DFT results

Mg3Ag4Ga2 (space group C2/m)
functional: DFT (r2SCAN)
ΔEf: -0.13 eV per atom